Simulation summary

Na2 Ni1 O4 Ti1 (P2/m) by r²SCAN → maximum local magnetic moment 1.62 μ_B, μ_0M_s 0.00 T, energetic preference for ferromagnetism over the lowest-lying alternative ordering -7 meV per magnetic atom
Ag2 Ba2 Fe1 O2 Se2 (I4/mmm) by GGA-PBEsol → maximum local magnetic moment 3.15 μ_B, μ_0M_s 0.00 T
Br5 Cs1 I2 Mo2 (I41/amd) by r2SCAN+U+rVV10 → maximum local magnetic moment 2.37 μ_B, μ_0M_s 0.00 T, energetic preference for ferromagnetism over the lowest-lying alternative ordering -17.7 meV per magnetic atom
Mn1 N1 Rh3 (Pm-3m) by r²SCAN → maximum local magnetic moment 4.34 μ_B, μ_0M_s 1.07 T, magnitude of the spin polarisation P at the Fermi energy 1 %, energetic preference for ferromagnetism over the lowest-lying alternative ordering 50 meV per magnetic atom
N3 Ni16 (R-3m) by r²SCAN → maximum local magnetic moment 0.90 μ_B, μ_0M_s 0.40 T, magnitude of the spin polarisation P at the Fermi energy 37 %, energetic preference for ferromagnetism over the lowest-lying alternative ordering 5 meV per magnetic atom
Fe1 O8 Ru1 Sb2 (Imm2) by r2SCAN+U → maximum local magnetic moment 3.97 μ_B, μ_0M_s 0.00 T, magnitude of the spin polarisation P at the Fermi energy 0.0 %, energetic preference for ferromagnetism over the lowest-lying alternative ordering -11.8 meV per magnetic atom
F4 K1 Ti1 (Amm2) by r2SCAN+U → maximum local magnetic moment 0.68 μ_B, μ_0M_s 0.00 T, energetic preference for ferromagnetism over the lowest-lying alternative ordering -21 meV per magnetic atom
Co1 Pd3 (Pm-3m) by GGA-PBE → maximum local magnetic moment 2.09 μ_B, μ_0M_s 0.62 T, magnitude of the spin polarisation P at the Fermi energy 72 %, energetic preference for ferromagnetism over the lowest-lying alternative ordering 36 meV per magnetic atom [experiment: Co1 Pd3 (phase not stated): ordered moment = 1.92 μB (for Co, neutron diffraction), saturation moment per atom = 0.84 μB]
manganese(III) fluoride (P3121) by r2SCAN+U → maximum local magnetic moment 3.32 μ_B, μ_0M_s 0.91 T, energetic preference for ferromagnetism over the lowest-lying alternative ordering 21 meV per magnetic atom [experiment: MnF3 (monoclinic, C2/c): ordered moment = 4 μB (for Mn, 4.2 K)]
Cr4 F12 Rb3 (R-3) by r2SCAN+U → maximum local magnetic moment 3.12 μ_B, μ_0M_s 0.62 T, energetic preference for ferromagnetism over the lowest-lying alternative ordering 11.1 meV per magnetic atom
U3Ir2Si4 (C2/m) by r²SCAN → maximum local magnetic moment 2.41 μ_B, μ_0M_s 0.00 T, magnitude of the spin polarisation P at the Fermi energy 0.0 %, energetic preference for ferromagnetism over the lowest-lying alternative ordering -26 meV per magnetic atom
LiMnGe (P63/mmc) by r²SCAN → maximum local magnetic moment 3.87 μ_B, μ_0M_s 0.99 T, magnitude of the spin polarisation P at the Fermi energy 24 %, energetic preference for ferromagnetism over the lowest-lying alternative ordering 62 meV per magnetic atom
Be14 Co3 Lu2 (R-3m) by r²SCAN → maximum local magnetic moment 0.44 μ_B, μ_0M_s 0.08 T, magnitude of the spin polarisation P at the Fermi energy 3 %, energetic preference for ferromagnetism over the lowest-lying alternative ordering 5 meV per magnetic atom
EuGa2Te4 (Cccm) by r²SCAN → maximum local magnetic moment 6.92 μ_B, μ_0M_s 0.35 T, energetic preference for ferromagnetism over the lowest-lying alternative ordering 0.0 meV per magnetic atom
Ba2 Ce2 Mg2 N5 (P-3m1) by r²SCAN (remark: the magnetic order is undecided) → maximum local magnetic moment 0.32 μ_B, μ_0M_s 0.05 T, magnitude of the spin polarisation P at the Fermi energy 75 %, energetic preference for ferromagnetism over the lowest-lying alternative ordering 0.0 meV per magnetic atom
manganese oxyhydroxide (P21) by r2SCAN+U → maximum local magnetic moment 3.40 μ_B, μ_0M_s 1.39 T, energetic preference for ferromagnetism over the lowest-lying alternative ordering 8 meV per magnetic atom
Co2 Y1 (P6/mmm) by r²SCAN → maximum local magnetic moment 1.65 μ_B, μ_0M_s 0.00 T, magnitude of the spin polarisation P at the Fermi energy 0.0 %, energetic preference for ferromagnetism over the lowest-lying alternative ordering -54.8 meV per magnetic atom [experiment: Co2 Y1 (amorphous): saturation moment per atom = 1.07 μB (per Co atom, extrapolated to 0 K)]
F23 Mn8 Rb7 (Amm2) by r2SCAN+U → maximum local magnetic moment 4.23 μ_B, energetic preference for ferromagnetism over the lowest-lying alternative ordering -26.2 meV per magnetic atom
Cr2 Cs1 O1 S2 (Pmma) by r²SCAN → maximum local magnetic moment 2.80 μ_B, μ_0M_s 0.00 T, magnitude of the spin polarisation P at the Fermi energy 0.0 %, energetic preference for ferromagnetism over the lowest-lying alternative ordering -110 meV per magnetic atom
perovskite LaNiO3 (R-3c) by r2SCAN+rVV10 → maximum local magnetic moment 1.31 μ_B, μ_0M_s 0.00 T, energetic preference for ferromagnetism over the lowest-lying alternative ordering -12 meV per magnetic atom
NaFeO2·H2O (P212121) by r2SCAN+rVV10 → maximum local magnetic moment 3.52 μ_B, μ_0M_s 0.00 T, energetic preference for ferromagnetism over the lowest-lying alternative ordering -448 meV per magnetic atom
YFe2Br (P-3m1) by r2SCAN+rVV10 (remark: the magnetic order is undecided) → maximum local magnetic moment 2.59 μ_B, μ_0M_s 0.59 T, magnitude of the spin polarisation P at the Fermi energy 15 %, energetic preference for ferromagnetism over the lowest-lying alternative ordering 0.0 meV per magnetic atom
Bi1 Sc3 (P63/mmc) by r²SCAN → maximum local magnetic moment 0.47 μ_B, μ_0M_s 0.00 T, magnitude of the spin polarisation P at the Fermi energy 0.0 %, energetic preference for ferromagnetism over the lowest-lying alternative ordering -5 meV per magnetic atom
Mn1 Na2 Se3 (C2/m) by r2SCAN+rVV10 → maximum local magnetic moment 3.28 μ_B, μ_0M_s 0.00 T, energetic preference for ferromagnetism over the lowest-lying alternative ordering -6 meV per magnetic atom